Simulation summary

FeB-type HfSi (Pnma), (001) surface, 13.0 Å film; WC; density of states within about 0.2 eV of the Fermi level: 0.598 states/eV per atom